HgCrSbCl6 [P312] by r2SCAN+U+rVV10 -> avg. Bader charge (Hg) 0.06 e, avg. Bader charge (Cr) 1.65 e, avg. Bader charge (Sb) 1.70 e, avg. Bader charge (Cl) -0.57 e